Calculated properties

Q: What does r²SCAN+rVV10 with HSE06 band edges give for monolayer PtSe2 on TaC(100) (remark: this method failed a lab check: a barrier's change between two contacts, against spectra)?
A: The barrier height Φ_Bn is 0.585 eV and the barrier height Φ_Bp is 1.16 eV.